Ti3C2Si MAX phase
functional: GGA-PBEsol
energy of formation: -0.92 eV per atom

CdSiN2 (Cm)
functional: MACE-MPA-0 (machine-learned potential)
energy of formation: -0.20 eV per atom